Formula	Space group	Case	Functional	Remark	Result
one added water molecule (whole or as two hydroxyls) in amorphous In-Zn oxide (In:Zn = 1:3)	-	mean over sites beside voids	HSE06	a learned potential made the glass; not checked against measurements, and a related check on crystals missed; the sites that gave a value needn't be typical	energy of the dissociated state (two OH groups) relative to the molecular state -0.50 eV
3R-MoS2	R3m	point defect K_i, using elemental reference phases for the atomic chemical potentials	r2SCAN+rVV10 with HSE06 band edges	a lower state may be missing; not converged with the cell's size; not checked against measurements	formation energy ΔE_f with the Fermi level at the center of the bandgap 1.02 eV; ground-state defect charge for E_F − E_V = E_g/2 1 e
Mo	Im-3m	ordered V-for-Mo substitution (1 per 16 Mo sites), Mo15V (Pm-3m), neutral cell, [100] uniaxial tension with lateral and shear stresses relaxed	RPBE	-	true tensile stress σ at ε = 1% 3.58 GPa; true tensile stress σ at ε = 2.5% 8.48 GPa; true tensile stress σ at ε = 5% 15.7 GPa; true tensile stress σ at ε = 7.5% 21.7 GPa; true tensile stress σ at ε = 10% 25.7 GPa; true tensile stress σ at ε = 11.2% 26.8 GPa
β-PbF2(111) surface	-	reaction Pb* + F* + HCl(g) → PbCl* + HF(g) at a top Pb atom (originally bonded to 7 F), 1.35 nm² surface cell	ωB97M-V//r2SCAN+rVV10	not checked against measurements; may include a rearrangement of the surface	energy of reaction for ligand uptake -0.42 eV
hydroxylated beta-Ga2O3 (010) surface with 5.8 terminal and 5.8 bridging OH groups per square nanometre	-	reaction OH* + H2S → SH* + H2O (surface group's replacement), 1.37 nm² surface cell	transition-state theory on ωB97M-V//r2SCAN+rVV10	not checked against measurements; the barrier may be largely the molecule's release from another site	log10(k/s⁻¹) from the adsorbed state at 300 °C 9.0; log10(k/s⁻¹) from the adsorbed state at 400 °C 9.6
amorphous In-Ga-Zn-O (In:Ga:Zn = 1:2:1)	-	O atom (bonded to 3 In; 3.12 Å from the defect) at an O vacancy holding two H (charge 0; as two H on metals; the missing O was bonded to 2 In, 1 Ga and 1 Zn; nearest metals Zn at 2.1 Å, In at 2.2 Å, Ga at 2.3 Å, In at 2.4 Å and In at 3.3 Å)	r2SCAN	such values missed their lab check; a learned potential made the glass	oxygen-17 quadrupolar coupling C_Q 4.73 MHz; quadrupolar asymmetry 0.56
amorphous InGaZnO4 surface with OH at an areal density of 6.9 nm⁻²	-	surface O atom (bonded to Ga and Zn, and to Sn of the adsorbate; 0.7 Å below the adsorbate-free surface's top heavy atom) beside the adsorbed product of the step O-Sn(NMe2)3* + H2O → O-Sn(NMe2)2(OH)* + HNMe2 (earlier: Sn(NMe2)4 binds at O-H and loses NMe2 as HNMe2), surface coverage 0.86 nm⁻²	HSE06 ΔSCF on r2SCAN+rVV10 geometries	its lab check passed, but had no case like this; one small patch, and a learned potential made the glass; the surface is metastable, as it has a lower form; the product may have lower forms	O 1s BE (vs. E_vac of the adsorbate-free surface, one-point calibration to experiment) 534.92 eV; oxygen 1s core-electron binding energy shift (ΔCEBE) from the same level in the substrate 0.39 eV
the reaction Al(N(CH3)2)3* + NiCl2* → Al(N(CH3)2)3Cl* + NiCl* on Al-terminated NiAl(100)	-	-	RPBE//rev-vdW-DF2	this method puts whole depositions too far uphill	ΔE_rxn (species adsorbed separately) 0.37 eV
(EtCp)Rh(CO)2 + HCOOH gas-phase protolysis to Rh(HCOO)(CO)2 + EtCpH	-	EtCpH: 1-ethylcyclopentadiene	PW6B95-D3(BJ)//ωB97X-D3(BJ)	the same calculation in ωB97M-V missed its lab check on transition metals' reaction enthalpies	molar reaction enthalpy Δ_rH at T = 298 K 71.2 kJ mol⁻¹
GaN in the flat-layer P6_3/mmc-type hexagonal structure (planarity imposed), with Ca on 25% and Ge on 25% of cation sites	-	zero stress, one Ga24Ca12Ge12N48 special quasirandom structure (SQS)	HSE06 on r2SCAN+rVV10 geometries	not checked against measurements	highest occupied level relative to that of the wurtzite phase, aligned at the anions 0.21 eV; LUMO level relative to the wurtzite phase's LUMO, aligned at the anions -0.08 eV
NiSi	Pnma	free-standing 1.28 nm thick (100) film, 20 atomic layers, both faces Si-terminated and cut 0.87 Å above the next Ni layer, with 5.4 H atoms/nm² adsorbed in an ordered layer on the top face, 300 K, current along [010], by projection on atomic spheres	r2SCAN	-	fraction of the ballistic conductance carried by layer 18 from the top (Ni) 9.7 %; fraction of the ballistic conductance carried by layer 19 from the top (Ni) 11.6 %; fraction of the ballistic conductance carried by layer 20 from the top (Si) 2.9 %
Pca2₁ Hf0.5Zr0.5O2 with Zn on 6.25% and W on 6.25% of the cation sites	-	zero stress, one Hf14Zr14Zn2W2O64 special quasirandom structure (SQS)	PBEsol	not checked against measurements	average high-frequency dielectric constant ε_∞ 5.49
amorphous Si3N4 with surface densities of 4.3 F per nm² and 4.3 NH per nm²	-	surface Si atom (bonded to 3 N, and to O of the adsorbate; 2.1 Å below the adsorbate-free surface's top heavy atom) beside reacted O2 (split into O (on N) and O (on Si)), surface coverage 0.86 nm⁻²	r2SCAN ΔSCF on r2SCAN+rVV10 geometries	its lab check passed, but had no case like this; one small patch, and a learned potential made the glass; the surface is metastable, as it has a lower form; other products may be lower	Si 2p3/2 BE (vs. E_vac of the adsorbate-free surface, one-point calibration to experiment) 106.70 eV; silicon 2p3/2 core-electron binding energy shift (ΔCEBE) from the same level in the substrate -0.31 eV; Si 2p3/2 initial-state shift vs. the substrate line -0.51 eV; final-state term of ΔE_B(Si 2p3/2) relative to the substrate peak 0.20 eV
a-InGaO (In:Ga = 3:1)	-	In atom (bonded to 6 O; 3.04 Å from the defect) at interstitial H (charge +1; as a hydroxyl; nearest metals Ga at 2.5 Å, In at 2.6 Å, In at 2.9 Å, In at 3.0 Å and In at 3.1 Å)	r2SCAN	not checked against measurements; a learned potential made the glass; without the cell's charged background, about 0.2 eV higher per unit of positive charge; with the core hole its sign may differ	ΔE_B(In 1s, initial state) with respect to the pristine-film In average 0.29 eV; defect-induced initial-state shift in the In 1s binding energy of the same atom 0.37 eV
amorphous In-Ga-Zn-O (In:Ga:Zn = 2:1:3)	-	O atom (neighbours Zn at 1.91 Å (which has 4 O), Zn at 1.93 Å (4 O), Zn at 1.96 Å (4 O); 3.11 Å from the defect) at an O vacancy (charge +2; the missing O was bonded to 2 In and 2 Zn; nearest metals Zn at 1.8 Å, In at 2.6 Å, Zn at 2.6 Å, In at 2.7 Å and In at 3.4 Å)	r2SCAN with half a core hole	such values missed their lab check; a learned potential made the glass; includes a lasting rearrangement of the glass	O K-edge NEXAFS onset shift referenced to the same atom without the defect -0.47 eV; centre-of-gravity shift of the O K-edge absorption spectrum with respect to the same atom in the defect-free cell -0.21 eV
the reaction Al(CH3)2Cl* → Al(CH3)Cl* + CH3* on Al-terminated RuAl(100) precovered with 1.9 PF3 per nm²	-	1.07 nm² cell	optB88-vdW//rev-vdW-DF2	the same calculation in rev-vdW-DF2 missed its lab check on clean surfaces' barriers; an adsorbed state may be short-lived; the surface itself rearranges	activation energy from the adsorbed reactant 0.70 eV